Calculated properties

Ru at the Σ11 (332)[1$\bar{1}$0] symmetric tilt grain boundary in fcc Cu, 0.83 solute atoms per nm²
functional: r2SCAN
remark: this method missed its lab check
strongest-binding-site segregation energy, relative to the most stable site in bulk Cu (negative if bound): -0.06 eV

Ta diffusion along the coincidence-site-lattice interface between Cu(111) and β-Si$_3$N$_4$(0001), matched at 9:1 surface cells, rotated by 0°, Si3N4 strained by -0.3% and -0.3%
functional: PBEsol
remark: the same calculation in r2SCAN missed its lab check; an idealized interface
solute segregation energy from the preferred site in bulk copper (negative for binding): -0.56 eV